r2SCAN run on Y2(CN2)3 (C2/m) finished: shear modulus G = 20 GPa, Young's modulus = 54 GPa
r2SCAN run on Au2W4TiHf (Pmma) finished: enthalpy of formation = -0.22 eV/atom
r2SCAN run on Pt4Ge (I4/m), (121) slab finished: electron work function = 5.40 eV
HSE06 run on Ni3(BO3)2 (Pnnm) finished: enthalpy of formation = -1.97 eV/atom